crystal & symmetry & functional & remark & result \\
\hline
barium zirconium tungsten oxide Ba2ZrWO6 & I4/mmm & r2SCAN+U & has imaginary modes & phonon ω_min (imaginary modes negative) -57 cm^-1; maximum phonon frequency 793 cm^-1 \\
GeV4Te8 & F-43m & r2SCAN+rVV10 & has imaginary modes & phonon ω_min (imaginary modes negative) -171 cm^-1; maximum phonon frequency 250 cm^-1 \\
L12 Pt3Sn & Pm-3m & r²SCAN & has imaginary modes & phonon ω_min (imaginary modes negative) -10 cm^-1; maximum phonon frequency 178 cm^-1 \\
cubic perovskite SRO & - & r²SCAN & has imaginary modes & phonon ω_min (imaginary modes negative) -178 cm^-1 \\
CsTl2Sb2Cl9 & P-3m1 & r2SCAN+rVV10 & has imaginary modes & phonon ω_min (imaginary modes negative) -43 cm^-1; maximum phonon frequency 305 cm^-1 \\
NiRuTeO6 & P-31c & r2SCAN+U & has imaginary modes & phonon ω_min (imaginary modes negative) -259 cm^-1 \\
Y3Pt2Ga9 intermetallic & Immm & r²SCAN & has imaginary modes & phonon ω_min (imaginary modes negative) -38 cm^-1; maximum phonon frequency 256 cm^-1 \\
ordered Sr0.875Ca0.125TiO3 & Pm-3m & r²SCAN & has imaginary modes & phonon ω_min (imaginary modes negative) -94 cm^-1; maximum phonon frequency 849 cm^-1 \\
barium strontium vanadium oxide BaSr2V2O8 & R-3m & r²SCAN & has imaginary modes & phonon ω_min (imaginary modes negative) -96 cm^-1; maximum phonon frequency 929 cm^-1; maximum longitudinal phonon frequency at the Gamma point 929 cm^-1 \\
Ge3As2Te6 & R-3m & r2SCAN+rVV10 & has imaginary modes & phonon ω_min (imaginary modes negative) -85 cm^-1 \\
indium tin fluoride InSnF5 & Immm & r²SCAN & has imaginary modes & phonon ω_min (imaginary modes negative) -149 cm^-1; maximum phonon frequency 575 cm^-1; maximum longitudinal phonon frequency at the Gamma point 574 cm^-1 \\
strontium lutetium oxide Sr3Lu4O9 & R32 & r²SCAN & has imaginary modes & phonon ω_min (imaginary modes negative) -50 cm^-1; maximum phonon frequency 680 cm^-1 \\